Calculated properties

Si migration along the Si²⁺–O–Si³⁺ path at the Si(110)/SiO₂ interface under -0.1% strain (model D, across-type path 12, Si–O–Si angle 134°) by HSE06 -> E_form vs. the atom in crystalline Si 3.56 eV, total-energy change for the migration step 0.420 eV, migration energy 1.30 eV
O adsorbed on monolayer Mo on Rh/Os(0001) by the mean of r²SCAN and BEEF-vdW -> adsorption energy E_ads of O at 1/4 monolayer -4.16 eV, differential adsorption energy of oxygen on going from 1/4 to 1/2 monolayer -4.06 eV, adsorption energy E_ads of the O added between 1/2 and 1 ML -3.64 eV, change in work function at a coverage of 1/4 monolayer -0.09 eV, vertical vibrational frequency of oxygen at a coverage of 1/4 monolayer 514 cm⁻¹, surface–subsurface layer swap energy with adsorbed O 0.64 eV per atom
O_ads on Ru(0001) (O₂ dose 3 L, dosing temperature 300 K) by kinetic Monte Carlo on BEEF-vdW (Quantum ESPRESSO, runs: 48) -> O coverage 0.50 ML
S migration along the Si¹⁺–O–Si⁴⁺ path at the Si(110)/SiO₂ interface (model C, crossing 10, ∠Si–O–Si = 135°) by r²SCAN (VASP, relaxed, cutoff ev: 600, mesh: 3) -> E_form vs. the atom in crystalline Si 1.11 eV